Calculated properties

Task: estimate the DFT-LDA result for O6 Pb2 Sn1 Zr1 (R3m, No. 160) (under biaxial strain of -0.8% in the (0001) plane).
Answer: a-axis lattice constant 5.729 Å, c lattice constant 14.46 Å, ρ 8.734 g cm⁻³, mean nearest-neighbor separation 2.101 Å, minimum first-shell distance around Pb 2.431 Å and distance from Pb to its farthest first-shell neighbor 2.473 Å

Q: What does GGA-PBEsol give for Al6 Cu2 Ru1 (P-3m1, No. 164)?
A: The a-axis lattice constant is 4.039 Å, the c lattice constant is 10.25 Å, the ρ is 4.472 g cm⁻³ and the mean nearest-neighbor separation is 2.486 Å.

Task: estimate the GGA-PBEsol result for Hg2SeTe (P3m1) (+2.4% uniaxial strain along [11-20]).
Answer: a-axis lattice constant 4.459 Å, c lattice constant 7.301 Å, ρ 7.883 g cm⁻³, mean nearest-neighbor separation 2.699 Å, minimum first-shell distance around Te 2.791 Å and distance from Te to its farthest first-shell neighbor 2.835 Å

Q: What does GGA-PBEsol give for Ge1 O6 Si2 (C222, No. 21)?
A: The a-axis lattice constant is 5.172 Å, the lattice parameter b is 9.084 Å, the c lattice constant is 5.695 Å, the ρ is 2.790 g cm⁻³, the mean nearest-neighbor separation is 1.640 Å and the minimum first-shell distance around Si is 1.623 Å.

Task: estimate the GGA-PBE result for Al2 Ni9 Pd1 (P4/mmm, No. 123).
Answer: a-axis lattice constant 3.588 Å and c lattice constant 10.70 Å

Q: What does DFT-LDA give for Ge1 O6 Si1 Sn1 (P2, No. 3) (at a pressure of 4 GPa)?
A: The a-axis lattice constant is 5.289 Å, the lattice parameter b is 5.992 Å, the c lattice constant is 5.231 Å, the ρ is 3.642 g cm⁻³, the mean nearest-neighbor separation is 1.671 Å and the minimum first-shell distance around O is 1.592 Å.

Q: What does GGA-PBE give for Cd1 S2 Zn1 (P3m1, No. 156) (under biaxial strain of -3% in the (0001) plane)?
A: The a-axis lattice constant is 3.886 Å, the c lattice constant is 20.28 Å, the ρ is 4.542 g cm⁻³, the mean nearest-neighbor separation is 2.401 Å, the minimum first-shell distance around S is 2.335 Å and the distance from S to its farthest first-shell neighbor is 2.538 Å.

Task: estimate the GGA-PBEsol result for F1 H3 Hg1 Mg1 (Amm2, No. 38) (at a pressure of 2 GPa).
Answer: a-axis lattice constant 3.051 Å, lattice parameter b 6.391 Å, c lattice constant 6.995 Å, ρ 6.012 g cm⁻³, mean nearest-neighbor separation 1.876 Å and minimum first-shell distance around H 1.775 Å

Q: What does GGA-PBEsol give for In1 N5 Sc4 (R-3m, No. 166) (under biaxial strain of -0.75% in the (0001) plane)?
A: The a-axis lattice constant is 3.174 Å, the c lattice constant is 38.99 Å, the ρ is 5.340 g cm⁻³, the mean nearest-neighbor separation is 2.236 Å, the minimum first-shell distance around N is 2.215 Å and the distance from N to its farthest first-shell neighbor is 2.294 Å.

Q: What does GGA-PBEsol give for Ge1 Zn2 (Fd-3m, No. 227)?
A: The a-axis lattice constant is 7.295 Å, the ρ is 6.960 g cm⁻³ and the mean nearest-neighbor separation is 2.727 Å.

In the lab, CaF2 (Fm-3m) shows a = 5.45 Å and a density of 3.18 g/cm³ (cubic, 293 K).
Q: What does GGA-PBEsol give for fluorite calcium difluoride?
A: The a-axis lattice constant is 5.427 Å, the ρ is 3.245 g cm⁻³ and the mean nearest-neighbor separation is 2.350 Å.

Q: What does PBE+D3(BJ) give for Bi1 S4 V1 (P-6m2, No. 187) (ε_[11-20] = +0.8%, uniaxial)?
A: The a-axis lattice constant is 3.409 Å, the c lattice constant is 11.95 Å, the ρ is 5.334 g cm⁻³, the mean nearest-neighbor separation is 2.567 Å, the minimum first-shell distance around S is 2.418 Å and the distance from S to its farthest first-shell neighbor is 2.718 Å.